LAK with a full core hole on r²SCAN geometries predicts that an O atom (neighbours Zn at 1.88 Å (which has 3 O), Zn at 1.98 Å (4 O), Zn at 2.05 Å (4 O), Zn at 2.12 Å (4 O); 2.34 Å from the defect) at an O vacancy (charge +2; the missing O was bonded to 2 In and 2 Zn; nearest metals Zn at 2.2 Å, In at 2.3 Å, In at 2.4 Å, Zn at 2.5 Å and Zn at 3.4 Å) in amorphous InGaZnO4 (1 eV broadening, energy scale calibrated to ZnO's measured peak) (remark: such values missed their lab check; a learned potential made the glass) has an onset of the O K-edge absorption (where the cross-section reaches 0.25 Mb) of 531.63 eV, a centroid of the O K-edge absorption (over 528 to 548 eV) of 538.22 eV, a peak energy of the O K-edge absorption (1st of 3 peaks) of 534.0 eV, a peak energy of the O K-edge absorption (2nd of 3 peaks) of 536.7 eV and a peak energy of the O K-edge absorption (3rd of 3 peaks) of 542.5 eV. r²SCAN with half a core hole predicts that an O atom (neighbours Ga at 1.91 Å (which has 5 O), Ga at 2.08 Å (5 O), In at 2.18 Å (6 O), In at 2.19 Å (6 O)) in amorphous In-Ga-Zn oxide (In:Ga:Zn = 3:1:1) (defect-free, quenched sample 1, 1 eV broadening, energy scale calibrated to ZnO's measured peak) (remark: such values missed their lab check; a learned potential made the glass) has an onset of the O K-edge absorption (where the cross-section reaches 0.25 Mb) of 532.56 eV, a centroid of the O K-edge absorption (over 528 to 548 eV) of 538.83 eV, a peak energy of the O K-edge absorption (1st of 2 peaks) of 534.7 eV and a peak energy of the O K-edge absorption (2nd of 2 peaks) of 539.8 eV. r²SCAN with a full core hole gives an O atom (neighbours Zn at 1.90 Å (which has 3 O), Ga at 1.93 Å (5 O), In at 2.16 Å (4 O); 2.15 Å from the defect) at an O vacancy (charge +2; the missing O was bonded to 1 In and 3 Zn; nearest metals In at 1.6 Å, Zn at 2.5 Å, Zn at 2.5 Å, Zn at 2.7 Å and Ga at 3.0 Å) in amorphous indium gallium zinc oxide with an atomic ratio of In:Ga:Zn = 1:1:4 (1 eV broadening, energy scale calibrated to ZnO's measured peak) (remark: such values missed their lab check; a learned potential made the glass) an onset of the O K-edge absorption (where the cross-section reaches 0.25 Mb) of 531.35 eV, a centroid of the O K-edge absorption (over 528 to 548 eV) of 538.57 eV, a peak energy of the O K-edge absorption (1st of 5 peaks) of 533.0 eV, a peak energy of the O K-edge absorption (2nd of 5 peaks) of 536.1 eV, a peak energy of the O K-edge absorption (3rd of 5 peaks) of 538.3 eV and a peak energy of the O K-edge absorption (4th of 5 peaks) of 541.4 eV. r²SCAN with half a core hole predicts that an O atom (neighbours Zn at 1.99 Å (which has 4 O), In at 2.12 Å (5 O), In at 2.16 Å (5 O)) in amorphous indium gallium zinc oxide with an atomic ratio of In:Ga:Zn = 5:1:6 (defect-free, quenched sample 2, 1 eV broadening, energy scale calibrated to ZnO's measured peak) (remark: such values missed their lab check; a learned potential made the glass) has an onset of the O K-edge absorption (where the cross-section reaches 0.25 Mb) of 530.87 eV, a centroid of the O K-edge absorption (over 528 to 548 eV) of 538.27 eV, a peak energy of the O K-edge absorption (1st of 4 peaks) of 532.7 eV, a peak energy of the O K-edge absorption (2nd of 4 peaks) of 534.8 eV, a peak energy of the O K-edge absorption (3rd of 4 peaks) of 538.9 eV and a peak energy of the O K-edge absorption (4th of 4 peaks) of 542.5 eV. LAK with a full core hole on r²SCAN geometries predicts that an O atom (neighbours Ga at 1.90 Å (which has 4 O), Zn at 1.92 Å (4 O), Zn at 2.03 Å (4 O), Zn at 2.09 Å (5 O)) in amorphous In-Ga-Zn oxide (In:Ga:Zn = 1:3:6) (defect-free, quenched sample 3, 1 eV broadening, energy scale calibrated to ZnO's measured peak) (remark: such values missed their lab check; a learned potential made the glass) has an onset of the O K-edge absorption (where the cross-section reaches 0.25 Mb) of 532.18 eV, a centroid of the O K-edge absorption (over 528 to 548 eV) of 538.67 eV, a peak energy of the O K-edge absorption (1st of 3 peaks) of 534.2 eV, a peak energy of the O K-edge absorption (2nd of 3 peaks) of 537.4 eV and a peak energy of the O K-edge absorption (3rd of 3 peaks) of 539.7 eV.